compound & system & method & remark & O 1s BE (vs. E_vac of the adsorbate-free surface, one-point calibration to experiment) [eV] & O 1s CLS relative to the substrate component [eV] \\
\hline
SiO2(101) (α-cristobalite, single SiOH: 4.9 nm⁻²) & O atom (in CH3O3S; bonded to S) of the adsorbed product of the step OH* + MeSO3H → O3SMe* + H2O, coverage 0.61 × 10¹⁴ cm⁻² & PBEsol ΔSCF on r2SCAN+rVV10 geometries & its lab check passed, but had no case like this; the product may have lower forms & 538.24 & 0.30 \\